We ran r2SCAN molecular dynamics on one impact of a neutral 14.3 eV Xe atom on adsorbate-free Pt(111) (incident angle 45° (0° = normal), undeflected path 1.63 Å from one Pt and 1.95 Å from a second, both in the top layer, sample at 0 K, depths referenced to the topmost host atom, negative outward) (remark: one trajectory, not a mean) and found that its instantaneous slab kinetic energy (t = 296.7 fs) is 2.25 eV.
When one impact of a neutral 25 eV Ar atom on Si(100)-(2×1):F with one F per dimer Si atom (incident along the normal, aimed at a point 0.1 Å from the middle of the widest gap between the top atoms, on a line that passes 1.89 Å from Si 1.2 Å below the top and 0.15 Å from Si 2.5 Å below the top, slab at 0 K, depths below the host's highest atom, negative above it) is calculated with r2SCAN molecular dynamics (remark: one trajectory, not a mean), the instantaneous slab kinetic energy (t = 37.6 fs) is 0.57 eV, the instantaneous slab kinetic energy (t = 46 fs) is 5.66 eV, the instantaneous slab kinetic energy (t = 130.5 fs) is 4.29 eV, the instantaneous slab kinetic energy (t = 256.5 fs) is 5.75 eV, the instantaneous slab kinetic energy (t = 424.5 fs) is 3.78 eV and the instantaneous slab kinetic energy (t = 550.5 fs) is 2.40 eV.
We ran r2SCAN molecular dynamics on one impact of a neutral 15 eV He atom on bare W(100) (incident along the normal, on a line that passes 1.18 Å from W at the top and 1.79 Å from W at the top, slab at 0 K, depths below the host's highest atom, negative above it) (remark: one trajectory, not a mean) and found that its instantaneous slab kinetic energy (t = 95.6 fs) is 0.44 eV.